Computed values

tetragonal Rb₂HgGeSe₄ [I-42m, #121] was studied in DFT-r2SCAN (remark: without LO-TO splitting), where its highest-frequency Γ mode without LO–TO splitting equals 268 cm⁻¹.